Computed values

| Formula | Space group | Case | Theory | Cleaving energy [J m⁻²] |
|---|---|---|---|---|
| monoclinic TaSnSe₄ | #10 | 2D form, 2 layers | PBE+D3(BJ) | 0.46 |